First-principles data

With PBEsol, we obtain for TiHfPb₂O₆ in P4mm, tetragonal (-1.6% (110) biaxial strain) an atomic volume of 13.0 Å^3/atom.
With PBEsol, we obtain for Ga₄Ta₂ScYAs₄ in C222, orthorhombic (uniaxial strain ε = +2% along [100]) an electronic DOS in a window of about ±0.4 eV centered on the Fermi energy of 0.440 states/eV per atom, a strain energy Es of 3.975 meV atom⁻¹ and a tension-positive uniaxial stress of 3.493 GPa.
Calculations on orthorhombic tridymite (SiO₂) in C222₁, orthorhombic (uniaxial strain ε = +1.5% along [010]) with r2SCAN yield an effective mass of electrons of 0.55 m_0. Experimentally, SiO2 (amorphous) has an electron mass of 0.5 m_e (film, tunnelling effective mass, thermally grown thin oxide, Fowler-Nordheim tunnelling).
Calculations on full-Heusler GaMnCo₂ (uniaxial strain ε = +1.5% along [110]) with MACE-MPA-0 (machine-learned potential) yield an atomic volume of 11.9 Å^3/atom.
Calculations on CuBa₂S₃ in P6̄, hexagonal (under 1.5 GPa pressure) with PBE yield a calculated band gap of 0.00 eV.
Calculations on Ta3Mo3N4 in P4mm (+2.25% shear strain between [001] and [110]) with PBEsol yield an electronic DOS in a window of about ±0.2 eV centered on the Fermi energy of 0.314 states/eV per atom, a strain energy Es of 2.569 meV atom⁻¹ and a τ of 3.204 GPa.
With PBE, we obtain for Ge3N4 in I-43d an enthalpy of formation of 0.03 eV/atom. Experimentally, Ge3N4 (phase not stated) has a formation enthalpy of -0.101 eV/atom (298 K).
With PET-OMAD-S+D3(BJ) (machine-learned potential), we obtain for Bi₂ScSbSe₆ in R3m, rhombohedral (remark: without LO-TO splitting) a highest Γ-point phonon frequency of 263 cm-1.